DFT results

| Formula | System | Method | Ru Hirshfeld charge [e] | Hirshfeld fragment charge of the amide (NH2) ligand [e] | net Hirshfeld charge on the coordinated hfac [e] | Minimum Hirshfeld fragment charge of one carbonyl ligand [e] | Highest Hirshfeld charge on any carbonyl ligand [e] |
|---|---|---|---|---|---|---|---|
| gaseous Ru(NH2)(hfac)(CO)2 | name: amidodicarbonyl(hexafluoroacetylacetonato)ruthenium | ωB97X-D3(BJ) | 0.45 | -0.13 | -0.32 | -0.01 | 0.02 |